DFT results

A (101)-oriented surface of monoclinic Sc3MoN4 [C2/m, no. 12] was studied in DFT-r2SCAN, where its work function equals 2.64 eV.
A (011)-oriented surface of orthorhombic WNi3 [Pmmn, no. 59] (spin-restricted) was studied in DFT-r2SCAN, where its work function equals 5.05 eV.
Within DFT-r2SCAN, the (102) surface of Mg4Ag2Ga5 [P2/m] is found to have a work function of 4.09 eV.
The (112) surface of Y3In5 [Cmcm] was studied in DFT-r2SCAN, where its work function equals 4.01 eV.
The (151) surface of Fe3Pd8 [Cmmm] was studied in DFT-r2SCAN, where its work function equals 4.60 eV.
A (010)-oriented surface of orthorhombic Mn2Pt5Zn [Pbam, no. 55] was studied in DFT-r2SCAN, where its work function equals 4.67 eV.
Within r²SCAN+D4, a (10-13)-oriented surface of trigonal Tm3N2 [P-3m1, no. 164] is found to have a work function of 2.68 eV.
Within DFT-r2SCAN, a (131)-oriented surface of monoclinic Sc6Se2S3 [C2/m, no. 12] is found to have a work function of 2.91 eV.
Within DFT-r2SCAN, the (101) surface of TmPtGa5 [P4/mmm] is found to have a work function of 3.76 eV.
Within DFT-PBEsol, a (0001)-oriented surface of hexagonal NaHf3N4 [P6_3/mmc, no. 194] is found to have a work function of 2.33 eV.
Within DFT-r2SCAN, a (001)-oriented surface of monoclinic Co5Pt2 [C2/m, no. 12] is found to have a work function of 4.55 eV.
A (101)-oriented surface of orthorhombic CeCoAl4 [Pmma, no. 51] was studied in DFT-r2SCAN, where its work function equals 3.36 eV.
A (131)-oriented surface of monoclinic Ba3Zn2Ga [C2/c, no. 15] was studied in DFT-PBEsol, where its work function equals 2.72 eV.
A (10-11)-oriented surface of hexagonal Ti4GaN2 [P6_3/mmc, no. 194] was studied in DFT-r2SCAN, where its work function equals 3.77 eV.
Within DFT-r2SCAN, a (114)-oriented surface of tetragonal TiFe2Al5 [I4/mmm, no. 139] is found to have a work function of 4.50 eV.
Within DFT-r2SCAN, a (20-21)-oriented surface of hexagonal NbCrSi [P-62m, no. 189] is found to have a work function of 4.29 eV.